According to r²SCAN, orthorhombic Rb₃SnP₃S₈ in Cmcm, no. 63 has a density of 2.76 g/cm³, an energy above competing phases of 42 meV/atom and a cohesive energy of 3.41 eV/atom.

At the r²SCAN level, Sr4SnTe5 in Imm2 shows a density of 4.97 g/cm³, an energy above competing phases of 15 meV/atom and a cohesive energy of 3.85 eV/atom.

According to HSE, Li7Zn6BeN7 in R3 has a density of 4.72 g/cm³ and an energy above competing phases of 39 meV/atom.

According to r²SCAN, tetragonal KGa₃ in I-4m2, no. 119 has a density of 4.33 g/cm³, an energy above competing phases of -10 meV/atom and a cohesive energy of 2.57 eV/atom.

At the r2SCAN+rVV10 level, rhombohedral Sn₃(BO₃)₂ in R-3c, no. 167 shows a density of 4.96 g/cm³, an energy above competing phases of 201 meV/atom and a cohesive energy of 5.43 eV/atom.

At the r²SCAN level, orthorhombic BaZnOS in Cmcm, no. 63 shows a density of 5.33 g/cm³, an energy above competing phases of -22 meV/atom and a cohesive energy of 4.38 eV/atom.

At the r²SCAN level, rhombohedral K₇Nb₆SbO₂₁ in R-3m, no. 166 (NSP calculation) shows a density of 4.81 g/cm³ and a cohesive energy of 5.68 eV/atom.

When NbB (Cmcm) is measured, the density is 7.5 g/cm³ (theoretical (X-ray) density). According to r2SCAN+rVV10, CrB-type NbB has a density of 7.58 g/cm³, an energy above competing phases of -49 meV/atom, a cohesive energy of 7.40 eV/atom and a states at Fermi level of 0.23 per eV per atom.

According to r²SCAN, tetragonal V₂Os in I4/mmm, no. 139 has a density of 12.13 g/cm³, an energy above competing phases of -38 meV/atom, a cohesive energy of 6.24 eV/atom and a states at Fermi level of 0.61 per eV per atom.

At the r²SCAN level, rhombohedral Hg₆(PF₆)Te₄F₃ in R-3, no. 148 shows a density of 5.71 g/cm³, an energy above competing phases of -8 meV/atom and a cohesive energy of 2.66 eV/atom.

According to r²SCAN, monoclinic CsIn(CO₃)₂ in C2/c, no. 15 has a density of 4.28 g/cm³, an energy above competing phases of 21 meV/atom and a cohesive energy of 5.25 eV/atom.

At the r²SCAN level, monoclinic LaTi₂O₅F in Cm, no. 8 shows a density of 4.59 g/cm³ and a cohesive energy of 6.75 eV/atom.

At the r²SCAN level, tetragonal Pd₃Cd in I4/mmm, no. 139 shows a density of 11.30 g/cm³, an energy above competing phases of 5 meV/atom, a cohesive energy of 3.64 eV/atom and a states at Fermi level of 0.94 per eV per atom.

Measurements on LuH2 (Fm-3m) find a density of 9.22 g/cm³ (fluorite). According to r²SCAN, fluorite-type LuH₂ has a density of 9.45 g/cm³, an energy above competing phases of -27 meV/atom, a cohesive energy of 3.76 eV/atom and a states at Fermi level of 0.18 per eV per atom.

In the lab, Na2ZrCl6 (P-3m1) shows a density of 2.34 g/cm³. According to r²SCAN, monoclinic Na₂ZrCl₆ has a density of 2.52 g/cm³, an energy above competing phases of -28 meV/atom and a cohesive energy of 3.87 eV/atom.

At the GGA-PBEsol level, tetragonal Ti₂Au₂Al in I4/mmm, no. 139 shows a density of 10.55 g/cm³ and a states at Fermi level of 0.28 per eV per atom.